SrCuAlSe$_{3}$ (P2$_{1}$/m) by r2SCAN meta-GGA -> average atomic basin volume of strontium from Bader analysis 19.2 Å3, average atomic basin volume of copper from Bader analysis 12.9 Å3, average atomic basin volume of aluminum from Bader analysis 5.9 Å3, average atomic basin volume of selenium from Bader analysis 31.9 Å3
SrGaH$_{4}$I (C2/m) by r2SCAN with spin–orbit coupling -> spin-orbit-induced spin splitting in the valence band 0.00 meV, linear-in-k valence-band spin-splitting parameter 0.00 eV Å, spin splitting Δ$_{CB}$ 0.00 meV, CB spin-splitting coefficient α 0.00 eV Å
La$_{2}$YZnO (P4/mmm) by r2SCAN meta-GGA -> ρλ along the worst axis 14.6 ×10⁻¹⁶ Ω m²
Ta$_{2}$NiZn$_{3}$ (P6$_{3}$/mmc) by r2SCAN meta-GGA -> tantalum 5d occupation number per atom 4.4, tantalum 5d band centre (filled states only, Fermi level at zero) -1.89 eV, nickel 3d occupation number per atom 8.9, nickel 3d band centre (filled states only, Fermi level at zero) -2.14 eV, zinc 3d occupation number per atom 9.9, zinc 3d band centre (filled states only, Fermi level at zero) -7.48 eV
Cs$_{2}$MgZnSb$_{2}$ (Ibam) by r2SCAN+rVV10 -> cell volume per atom 34.0 Å^3/atom
C$_{4}$H$_{13}$N$_{3}$NiO$_{6}$V$_{2}$ (P$\bar{1}$) by r2SCAN+rVV10 -> distance to the convex hull 78 meV/atom, cohesion energy 4.57 eV per atom, theoretical density 2.20 g/cm³
YTiS$_{3}$ (Pnma) by r2SCAN meta-GGA -> magnetic moment 0.20 Bohr magnetons per atom
C4O2SCl4 (C2/c) by r2SCAN+rVV10 shifted to the HSE06 gap -> long-wavelength refractive index 1.81, optical dielectric constant 3.29, refractive index n (λ = 589 nm) 1.88, long-wavelength refractive-index anisotropy 0.348, Δn(589 nm) 0.404, Abbe number (ν$_{d}$) 14
Na3Bi2ScTe6 (C2/m) by r2SCAN shifted to the HSE06 gap with spin–orbit coupling -> index of refraction along b at a wavelength of 589 nm 4.10, 589 nm index of refraction with vibration direction nearly normal to (001) 3.61, index of refraction at 589 nm along a principal axis tilted 6° from a 4.32
CsKPbO3 (C2/c) by r2SCAN meta-GGA -> electron band mass 0.55 m_0
SrPt$_{2}$B$_{2}$C (I4/mmm) by r2SCAN meta-GGA -> orbital-resolved DOS at E$_{F}$ for Sr 4d (eV⁻¹ per Sr atom) 0.12, orbital-resolved DOS at E$_{F}$ for Pt 5d (eV⁻¹ per Pt atom) 0.11, orbital-resolved DOS at E$_{F}$ for B 2p (eV⁻¹ per B atom) 0.087, orbital-resolved DOS at E$_{F}$ for C 2p (eV⁻¹ per C atom) 0.073
Ta$_{5}$GaSn$_{2}$ (I4/mcm) by r2SCAN meta-GGA -> unscreened plasma frequency 3.06 eV, Fermi-surface rms average of v$_{F}$ 3.48 ×10⁵ m/s, ρλ 20.3 ×10⁻¹⁶ Ω m², ω$_{p}$,min 2.51 eV, Drude plasma energy (maximum over directions) 3.92 eV, ρ × λ (best axis) 13.5 ×10⁻¹⁶ Ω m²
SrCa2Ni (C2/m) by r2SCAN meta-GGA -> elastic constant C$_{11}$ 38.1 GPa, elastic constant C$_{12}$ 17.8 GPa, elastic constant C$_{13}$ 9.3 GPa, elastic constant C$_{22}$ 39.0 GPa, elastic constant C$_{23}$ 16.1 GPa, elastic constant C$_{33}$ 29.5 GPa
RuB (ruthenium monoboride) (Immm) by r2SCAN meta-GGA -> ruthenium 4d occupation number per atom 7.1, ruthenium 4d band centre (filled states only, Fermi level at zero) -3.61 eV, boron 2p occupation number per atom 2.3, boron 2p band centre (filled states only, Fermi level at zero) -5.14 eV
Fr2NiH4 (P42/mnm) by r2SCAN meta-GGA -> NN Ni–H separation 1.52 Å, NN Fr–H separation 3.16 Å
La$_{2}$InRhO$_{6}$ (P2$_{1}$/c) by r2SCAN meta-GGA -> unsigned quadrupole coupling constant (QCC) of In 29.1 MHz, maximum indium nuclear quadrupole resonance (NQR) frequency 4.79 MHz, zz component of the Rh electric-field-gradient tensor in its principal axis system -1.09 ×10²¹ V/m², asymmetry parameter of the electric field gradient at Rh 0.73